DFT results

Formula, Space group, System, Theory, Remark, Result
Hg2ZnTe3, Imm2, -, PBE, -, volume 34.2 Å³/atom
(100)-oriented orthorhombic Ga3P2As surface, Imm2, t_film = 5.8 Å, PBEsol+D3, -, electron affinity 4.96 eV
Al3P2As, P3m1, "(11-20) surface, 5.9 Å film", r2SCAN, -, calculated band gap 0.56 eV
rhombohedral zirconium vanadium carbide (Zr4VC5), R-3m, -, vdW-DF, -, density of states within about 0.4 eV of the Fermi level 0.281 states/eV per atom
SnHfO4, Cmmm, "(100) surface, 10.2 Å film", PBEsol, -, ionization energy 7.30 eV
metallic silver, -, "(111) slab, roughly 10 Å in thickness, outermost Ag sites occupied by Au", PBEsol, doubtful, work function 5.15 eV
InGa2P3, Cmc21, "(110) surface, 7.8 Å film", HSE06@PBE, -, electron affinity 3.42 eV
AlCu, -, "(11-20) film, about 8 Å thick ({110} on the underlying cubic axes)", PBEsol, -, work function 4.52 eV
(110)-oriented cubic dilithium sulfide surface, -, t_film = 4.0 Å, PBE, -, mean distance to the nearest neighbour 2.370 Å; distance between the film's outermost nuclei 1.774 Å; shortest distance between two atoms 2.370 Å
(001)-oriented orthorhombic WGeSi surface, Cmcm, t_film = 11.6 Å, PBE, -, density of states within about 0.2 eV of the Fermi level 0.626 states/eV per atom
rhombohedral Si2CGe, R3m, -, r2SCAN, -, density of states within about 0.4 eV of the Fermi level 0.081 states/eV per atom; highest zone-centre vibration of the computed cell 743.1 cm⁻¹
tetragonal palladium monosulfide, -, "Se substituting for S (Se_S), site fraction 1/16", PET-OMat-S (machine-learned potential), -, substitution energy 0.18 eV
hexagonal barium niobium oxide (Ba4Nb2O9), P6_3/m, "K substituting for Ba (K_Ba) (site 3 of 3), site fraction 1/8", PBE, -, net spin moment of the cell 1 μB; largest spin moment on one atom 0.122 μB
monoclinic SnPtS2Se2, Pm, "nanosheet, number of layers: 1", LDA, doubtful, ionization energy 5.54 eV
Co2NiSi6, I4/mmm, "(100) surface, 3.8 Å film", PBE, -, work function 4.72 eV
monoclinic iridium palladium nickel silicide (Ir2PdNiSi4), Pm, -, MACE-MPA-0 (machine-learned potential), -, volume 14.0 Å³/atom
GaSc3O6, R-3, -, r2SCAN, -, lattice constant a 5.254 Å; lattice constant c 14.60 Å
rhombohedral Pb4SnSeTe4, R3m, -, PET-OMAD-S (machine-learned potential), -, bulk modulus 42 GPa
monoclinic Si6Ge5C, Cm, "P substituting for Ge (P_Ge) (site 1 of 3), 6.67% P-doped", PBEsol, -, calculated gap between filled and empty levels 0.000 eV
(10-10)-oriented NiAs-type PtSb surface, P6_3/mmc, t_film = 14.6 Å, vdW-DF-C09, doubtful: it includes the strain energy of another functional's geometry, surface energy 0.97 J/m2
tetragonal scandium manganese aluminum carbide (Sc2MnAlC), P4/mmm, -, revTPSS, -, density of states within about 0.4 eV of the Fermi level 0.393 states/eV per atom
orthorhombic lanthanum dititanate, Cmc2_1, "vanadium substituting for Ti (site 2 of 2), site fraction 1/8", PBEsol, -, net spin moment of the cell 1 μB; largest spin moment on one atom 0.587 μB
AlSb, Cmcm, "(110) surface, 16.7 Å film", PBE, -, density of states within about 0.2 eV of the Fermi level 0.403 states/eV per atom
trigonal Si2GeSn, P3m1, -, LDA, doubtful: it includes the strain energy of another functional's geometry, energy of formation 0.15 eV/atom